compound & space group & system & theory & remark & result \\
\hline
LaRhGa3 & I4mm & - & HISS & - & electronic density of states near the Fermi level (within about 0.2 eV) 0.464 states/eV per atom \\
ordered Cs$_{0.5}$Rb$_{0.5}$CO & Cmcm & - & DFT (r2SCAN) & - & average electron effective mass 0.58 mₑ \\
antifluorite ORb$_2$ & - & (110) surface plane, film 4.7 angstroms in thickness & HISS & - & calculated band gap 1.96 eV \\
CaNi5 & P6/mmm & neutral H interstitial, 36-atom cell, Ni-rich & DFT (PBEsol) & - & formation energy -0.34 eV \\
Hf2TaAu & P4/mmm & (110) surface, 4.7 Å film & DFT (PBEsol) & - & surface energy per unit area 1.96 J m-2 \\
ordered W$_{0.5}$Mo$_{0.5}$ & - & thin film exposing the (111) face, thickness ~7 Å, Nb replacing the outermost W atoms & DFT (r2SCAN) & - & electron work function 3.52 eV \\
Ge$_4$SeSn$_2$Te$_5$ & Cm & - & HISS & doubtful: the cells may differ in a second way, such as a distortion that only some of them made, so their differences needn't come from the stated change & hole effective mass (harmonic mean over directions) 0.269 mₑ \\
Al$_3$As$_6$In$_4$P & R3m & neutral As vacancy (site 4 of 6), cell size N$_{atoms}$ = 42 & hybrid DFT (HSE06) & - & calculated E$_{gap}$ (HOMO-LUMO) 0.000 eV \\
Cd$_2$HgMg$_3$S$_6$ & Cm & Au at the Cd position (site 2 of 2), 1/6 substitution & DD-RSH-CAM & - & calculated largest eigenvalue gap in the neighborhood of the Fermi level 1.519 eV; net spin magnetisation per cell 1 Bohr magnetons; maximum spin magnetic moment on a single atom 0.310 Bohr magnetons \\
AgZnZr$_4$ & P4/mmm & neutral Zn-on-Ag antisite defect, cell size N$_{atoms}$ = 24 & DFT (r2SCAN) & - & mean radial displacement of the defect's first coordination shell (positive outward) -0.020 angstrom; maximum host-atom displacement 0.032 angstrom \\
TiTaRu2 & Cmmm & neutral Ru vacancy (8-fold site), 24-atom cell & r²SCAN+SOC & - & electronic density of states near the Fermi level (within about 0.4 eV) 0.632 states/eV per atom \\
CrFe$_4$Ir & F$\bar{4}$3m & neutral O in an interstitial position, 24-atom supercell, elemental reference states & DFT (PBEsol) & doubtful: the cells may differ in a second way, such as a distortion that only some of them made, so their differences needn't come from the stated change & formation energy 0.88 eV \\
AgDySn & P6$_3$mc & (10$\bar{1}$0) surface plane, film 4.1 angstroms in thickness & DFT (r2SCAN) & - & surface energy per unit area 1.11 J m-2 \\
AlPt$_6$Zr & P4/mmm & - & DFT (PBEsol) & - & electronic density of states near the Fermi level (within about 0.4 eV) 0.448 states/eV per atom \\
AlCoMn$_2$ & F$\bar{4}$3m & In at the Co position, 1/8 substitution & hybrid DFT (HSE06) & doubtful: the moment doesn't fit the electron count, so bands are partly filled on this k-mesh & calculated E$_{gap}$ (HOMO-LUMO) 0.000 eV; net spin magnetisation per cell 62.75 Bohr magnetons; maximum spin magnetic moment on a single atom 3.949 Bohr magnetons \\
Hf$_5$S$_2$Se$_{10}$Zr & P1 & - & r²SCAN+D3(BJ) & - & hole effective mass (harmonic mean over directions) 0.598 mₑ; E$_{mix}$ (ref. Zr$_3$SSe$_5$ and Hf$_3$SSe$_5$, both P31m) 0.327 meV per atom \\